Calculated properties

PET-OMAD-S (machine-learned potential) predicts that hexagonal Ru2Ta [P-6m2] (remark: without LO-TO splitting) has a highest phonon wavenumber at q = 0 (without LO–TO splitting) of 244 cm⁻¹.

DFT-HSE06 predicts that Ni2Ag3 [R-3m] has a density of electronic states g(E) within roughly 0.2 eV on either side of the Fermi level of 0.232 states/eV per atom and a spin polarization near E_F of -3.90 %.

MGGAC gives triclinic Ba3As5PN8O6 [P1] (remark: doubtful) a directionally averaged hole effective mass (harmonic mean) of 1.953 mₑ.

DFT-PBEsol predicts that tetragonal PtMgSrGe2 [I-4m2] has a formation energy of -0.67 eV/atom.

DFT-HSE06 gives rhombohedral SnCuAsSe [R3m] an average volume per atom of 24.6 Å3/atom.

DFT-HSE06 predicts that rhombohedral BiSr2SbO6 [R-3] (pressure: 2 GPa) has a theoretical E_g of 3.39 eV.

r2SCAN+rVV10 predicts that orthorhombic CoWZrSi2 [F222] has an average volume per atom of 15.1 Å3/atom.

MACE-MPA-0 (machine-learned potential) gives rhombohedral NbScLaNaO6 [R3] (remark: doubtful: the cell and its end members may not have kept one structure) a formation energy referenced to the R3 phases of NaLa2NbO6 and NaSc2NbO6 of -16.08 meV atom⁻¹.